Computed values

Within r²SCAN, ScNiB4 (I4/mmm) is found to have a real part of the dielectric function at 633 nm of 2.1 and an imaginary part of the relative permittivity at 633 nm of 20.
Measurements on La(SO4)(OH) (P21/c) find an optical gap of 5.18 eV (powder, direct-gap extrapolation, UV-vis absorption). Within HSE, La(SO4)(OH) (P21/c) is found to have a theoretical band gap of 7.3 eV.
Within r2SCAN+U, Ba2CuFe2F14 (C2/c) (remark: elastically unstable) is found to have a density of 4.38 g/cc.
Within r²SCAN, PdGaCrO6 (P42nm) is found to have a bulk elastic modulus of 233 GPa.
Within r²SCAN, CaMnGe3 (P63/mmc) is found to have a volume per atom of 19 Å^3/atom.
Within r²SCAN, MgPdCuIn (F-43m) is found to have a mean atoms-in-molecules (AIM) charge on Mg of 1.60 e, a mean atoms-in-molecules (AIM) charge on Pd of -1.24 e, a mean atoms-in-molecules (AIM) charge on Cu of -0.52 e and a mean atoms-in-molecules (AIM) charge on In of 0.16 e.
CaAl2Si3O10·3H2O (Cc) was studied in r2SCAN shifted to the HSE06 gap, where its direct-transition absorption onset at α = 1 × 10⁴ cm⁻¹ equals 7.55 eV, its theoretical absorption onset relative to the band gap equals 0.62 eV, its direct-transition absorption onset at α = 10 × 10⁴ cm⁻¹ equals 8.53 eV, its optical absorption coefficient for vertical transitions at a wavelength of 589 nm equals 0.00 per μm and its ideal solar conversion efficiency of a 0.5 micron thick PV cell without phonon-assisted absorption equals 0.0 %.
NaGa(NH2)4 (P21/c) was studied in r2SCAN+rVV10, where its pressure derivative of the band gap equals 128 meV/GPa, its theoretical volume deformation potential of the band gap aV equals -1.51 eV, its theoretical dE_g^dir/d ln V equals -1.47 eV and its bulk modulus −V(∂P/∂V) equals 11.8 GPa.